DFT results

The (100) surface of Nb5Sn [Cmmm] (9.2 Å film) was studied in AM05, where its density of states within about 0.2 eV of the Fermi level equals 0.971 states/eV per atom.
A neutral vacant Si site (site 8 of 11) in Ge4Si11C [Pm, no. 6] (32-atom supercell, referenced to the pure elements) was studied in PBEsol, where its formation energy equals 2.70 eV.